Calculated properties

With PBEsol, we obtain for substitutional Ar on the Ta site at the 1/2⟨111⟩ 71° mixed dislocation in Ta [Im-3m] (Burgers vector b = 1/2⟨111⟩, ξ = ⟨111⟩, glide on (110), linear defect density of 1 per 8.5 Å) a dNN(Ar) in the bulk of 2.61 angstrom and a Löwdin charge of Ar in the bulk of 0.53 e.
Calculations on Ar on W's site at the 1/2⟨111⟩ edge dislocation in W [Im-3m] (Burgers vector 1/2⟨111⟩, line along ⟨112⟩, glide plane (110), one defect per 7.7 Å of line) with PBEsol yield a dNN(Ar) at the dislocation core of 2.60 angstrom, a net charge of Ar at the dislocation core from Löwdin population analysis of 0.37 e, a lowest-energy site to core center distance of 1.6 angstrom and a Voronoi excess volume of its most favourable core site before segregation of 16.7 %.